{"compound": "clean (0001)-oriented α-Al2O3 surface", "system": "surface O atom (bonded to 2 Al, and to Si of the adsorbate; 0.2 Å above the adsorbate-free surface's top heavy atom) beside reacted SiMeCl3 (split into CH3Cl2Si (on Al and O) and Cl (on Al)), θ = 0.73 nm⁻²", "method": "r2SCAN ΔSCF on r2SCAN+rVV10 geometries", "remark": "its lab check passed, but had no case like this; other products may be lower", "O 1s XPS peak position on a binding-energy scale zeroed at the adsorbate-free surface's vacuum level and calibrated with one measured line [eV]": 537.33, "E_B(O 1s) − E_B(substrate O 1s) [eV]": 1.99, "O 1s BE shift from the substrate line (initial-state part only) [eV]": 1.85, "O 1s core-level shift from the substrate line (final-state part only) [eV]": 0.14}
{"compound": "am-HfO2 with a surface OH concentration of 6.7 per nm²", "system": "O atom (bonded to C and Si, and to Hf of the surface) of intact adsorbed SiMe3(OMe), θ = 0.84 nm⁻²", "method": "HSE06 ΔSCF on r2SCAN+rVV10 geometries", "remark": "its lab check passed, but had no case like this; one small patch, and a learned potential made the glass", "O 1s XPS peak position on a binding-energy scale zeroed at the adsorbate-free surface's vacuum level and calibrated with one measured line [eV]": 537.33, "E_B(O 1s) − E_B(substrate O 1s) [eV]": 2.99}
{"compound": "α-cristobalite SiO2(101) with 4.9 single silanols per nm²", "system": "O atom (in C6H17HfN2O2; bonded to H, O and Hf; donating an H bond to O) of the adsorbed product of the step O-Hf(NEtMe)3* + H2O2 → O-Hf(NEtMe)2(OOH)* + HNEtMe (earlier: Hf(NEtMe)4 binds at O-H and loses NEtMe as HNEtMe), coverage 0.61 per nm²", "method": "r2SCAN ΔSCF on r2SCAN+rVV10 geometries", "remark": "its lab check passed, but had no case like this; the product may have lower forms; less sure, as electrons probably drifted into a level that the hole pulls down", "O 1s XPS peak position on a binding-energy scale zeroed at the adsorbate-free surface's vacuum level and calibrated with one measured line [eV]": 538.98, "E_B(O 1s) − E_B(substrate O 1s) [eV]": 1.01, "O 1s core-level shift from the substrate line (final-state part only) [eV]": -0.53}
{"compound": "bare NiSi(010), in the setting Pnma, whose b is the shortest axis", "system": "O atom (in C5MoO5; bonded to C; one of 5 alike) of reacted Mo(CO)6 (split into C5MoO5 (on Ni and Si) and CO (on Ni)), coverage 0.89 per nm²", "method": "PBEsol ΔSCF on r2SCAN+rVV10 geometries", "remark": "its lab check passed, but had no case like this; the thin slab distorts; the surface is metastable, as it has a lower form; other products may be lower; a charge-transfer final state, so the main line may lie higher", "O 1s binding energy (referenced to the Fermi level, calibrated to one measured line) [eV]": 532.80}
{"compound": "(001)-oriented anatase TiO2 after surface hydroxylation (4.7 × 10¹⁴ terminal OH groups/cm²)", "system": "O atom (bonded to H and C, and to Ti of the surface) of intact adsorbed iPrOH, θ = 0.78 nm⁻²", "method": "HSE06 ΔSCF on r2SCAN+rVV10 geometries", "remark": "the real surface's full reconstruction is left out", "O 1s XPS peak position on a binding-energy scale zeroed at the adsorbate-free surface's vacuum level and calibrated with one measured line [eV]": 538.88, "E_B(O 1s) − E_B(substrate O 1s) [eV]": 3.12}
{"compound": "hydroxyl-covered monoclinic ZrO2(-111) with a bridging OH density of 4.5 × 10¹⁴ cm⁻²", "system": "surface O atom (bonded to 2 H and Zr; accepting an H bond from O, donating an H bond to O; 0.7 Å above the adsorbate-free surface's top heavy atom) beside reacted H2O2 (split into HO2 (on Zr) and H (on O)), θ = 0.75 nm⁻²", "method": "r2SCAN ΔSCF on r2SCAN+rVV10 geometries", "remark": "its lab check passed, but had no case like this; other products may be lower", "O 1s XPS peak position on a binding-energy scale zeroed at the adsorbate-free surface's vacuum level and calibrated with one measured line [eV]": 538.59, "E_B(O 1s) − E_B(substrate O 1s) [eV]": 3.93, "O 1s BE shift from the substrate line (initial-state part only) [eV]": 1.82, "O 1s core-level shift from the substrate line (final-state part only) [eV]": 2.11}
{"compound": "TiN(001)/m-HfO2(010)/TiN(001) (+3.7 O/nm²)", "system": "O atom (bonded to 1 Ti at 1.95 Å and 2 Hf at 2.12 to 2.21 Å; 3.1 Å from the defect's centre; 2.1 Å into the monoclinic HfO2(010) from the electrode's outer plane) at C on N's site (in the electrode's outer plane) in a stack", "method": "r2SCAN ΔSCF", "remark": "atoms' shifts narrowly missed their lab check; one small model of the interface; the oxide's binding energies are probably too high", "O 1s binding energy relative to the Fermi level, calibrated to one measured line [eV]": 530.30}
{"compound": "Si(100)-(2×1) with every dimer capped by one OH and one H, the OH groups aligned on one side of the row", "system": "surface O atom (bonded to H and Si, and to Hf of the adsorbate; level with the adsorbate-free surface's top heavy atom; one of 2 alike) beside intact adsorbed HfCl4, θ = 0.85 nm⁻²", "method": "r2SCAN ΔSCF on r2SCAN+rVV10 geometries", "remark": "its lab check passed, but had no case like this", "O 1s XPS peak position on a binding-energy scale zeroed at the adsorbate-free surface's vacuum level and calibrated with one measured line [eV]": 537.21}